CH3F/Mo(111) | detailed balance with unit sticking on rev-vdW-DF2 (remark: this method missed its lab check on binding energies) | log10 k_des (s⁻¹) at 200 °C: 10.8 | log10 k_des (s⁻¹) at 300 °C: 11.3 | log10 k_des (s⁻¹) at 400 °C: 11.7
H2O on the Si-terminated C49-TiSi2(021) surface (a < c < b) | detailed balance with unit sticking on r²SCAN+rVV10//rev-vdW-DF2 (remark: the same calculation in rev-vdW-DF2 missed its lab check on binding energies) | log10 k_des (s⁻¹) at 200 °C: 11.0 | log10 k_des (s⁻¹) at 300 °C: 11.7 | log10 k_des (s⁻¹) at 400 °C: 12.1
atomic I adsorbed on Si-terminated hexagonal MoSi2(10-11) | detailed balance with unit sticking on optB88-vdW//rev-vdW-DF2 (remark: the same calculation in rev-vdW-DF2 missed its lab check on binding energies; the surface itself rearranges) | log10 k_des (s⁻¹) at 200 °C: -13.8 | log10 k_des (s⁻¹) at 300 °C: -8.9 | log10 k_des (s⁻¹) at 400 °C: -5.5
RuCl2(CO)3 adsorbed on Ru(0001) | detailed balance with unit sticking on optB88-vdW//rev-vdW-DF2 (remark: the same calculation in rev-vdW-DF2 missed its lab check on binding energies; some starts fell apart, so it may be short-lived) | log10 k_des (s⁻¹) at 200 °C: -32.5 | log10 k_des (s⁻¹) at 300 °C: -23.7 | log10 k_des (s⁻¹) at 400 °C: -17.7
SiH(CH3)3/Ir(111) | detailed balance with unit sticking on r²SCAN+rVV10//rev-vdW-DF2 (remark: the same calculation in rev-vdW-DF2 missed its lab check on binding energies) | log10 k_des (s⁻¹) at 200 °C: 9.2 | log10 k_des (s⁻¹) at 300 °C: 10.2 | log10 k_des (s⁻¹) at 400 °C: 10.8